Simulation summary

compound	system	theory	remark	result
otherwise H-covered Ge(110)	reaction B(CH3)3(g) → B(CH3)2* + CH3* (dissociative adsorption) at two bonded surface atoms (bare Ge and bare Ge), 1.36 nm² cell	RPBE//r2SCAN+rVV10	r2SCAN+rVV10 missed its lab check on barriers	activation barrier from the adsorbed state 1.21 eV; E$_{TS}$ relative to separated reactants 1.46 eV; reverse barrier height E$_{b}$,rev 1.46 eV; effective energy barrier (largest climb from any state to any later state on the path) 1.46 eV
amorphous SiO$_{2}$ with 4.1 × 10¹⁴ F atoms/cm²	etch step (*O)SiF3 + HF(g) + H2O(g) → *OH + H2O(g) + SiF4(g) (HF breaking the last Si-O back bond, with H2O as the proton's relay; once the site has reacted with 1 HF), at the Si that starts bonded to F at 1.56, F at 1.57, F at 1.57 and O at 1.61 Å, whose 1.61 Å bond breaks, 1.45 nm² cell	HSE06-D3(BJ)//r2SCAN+rVV10 with a CCSD(T) cluster correction	r2SCAN+rVV10 missed its lab check on barriers; one patch of a glass that a learned potential made; one site of one small amorphous model; the saddle may be that of another motion; the surface is metastable, as it has a lower form	energy barrier from the adsorbed reactants to the transition state 0.61 eV; TS energy relative to isolated reactants -0.18 eV; reverse barrier height measured from the adsorbed product state 0.91 eV; maximum energy increase from any state to any later state along the reaction path, counting desorption 0.91 eV
β-Si3N4(0001) with 6.0 NH2 and 6.0 NH per nm²	reaction N-HfCl3* + N2H4 → N-HfCl2(NHNH2)* + HCl (co-reactant's ligand exchange; following N-H* + HfCl4 → N-HfCl3* + HCl; the grafted Hf is bonded to one N and three NH2 of the surface), 1.50 nm² cell	RPBE//r2SCAN+rVV10	r2SCAN+rVV10 missed its lab check on barriers; a higher saddle may lie on the way	forward barrier, highest climb from a minimum to a saddle point 1.47 eV